According to r2SCAN+D3(BJ), TaW3Se7Te (P3m1) has an enthalpy of formation of -0.6 eV per atom.
According to WC, orthorhombic Rh5Hf (Cmmm) (remark: doubtful: it includes the strain energy of another functional's geometry) has an enthalpy of formation of -0.5 eV per atom.
According to r2SCAN, trigonal AlNdSi2 (P-3m1) has an enthalpy of formation of -0.5 eV per atom.
According to r2SCAN, IrPt2AgAl4 (Pmmm) has an enthalpy of formation of -0.7 eV per atom.